DFT results

Calculations on a neutral Ba vacancy in Ba2Bi2O2Te3 (C2/m) (27-atom cell, from the pure elements) with PET-OMAD-S (machine-learned potential) yield a formation energy of 6.1 eV.
With PET-OMat-S (machine-learned potential), we obtain for Pd_{Rh}^× in Ga2 La1 Pd1 Rh1 (P4/nmm, No. 129) (30-atom supercell, referenced to the pure elements) a formation energy of 0.1 eV.